DFT results

DFT-PBE predicts that tetragonal MnFe2Pd3 in P4/mmm, no. 123 (shear strain of +4.5% between the [001] and [100] directions) has a total magnetic moment per atom of 1.8 μ_B/atom.
DFT (LDA) gives rhombohedral In2Al2NSb3 in R3m, no. 160 a cell volume per atom of 26 Å³ per atom.
DFT-PBEsol gives orthorhombic YGe3 in Cmcm, no. 63 (biaxially strained by -3% in the (001) plane) a cell volume per atom of 19 Å³ per atom.
HSE06@PBE gives tetragonal ZrO2 in P42/nmc, no. 137 (+2% [110] uniaxial strain) a computed band-gap energy of 5.9 eV. Measurements on unstrained ZrO2 (tetragonal, P42/nmc) find a band gap of 5.8 eV.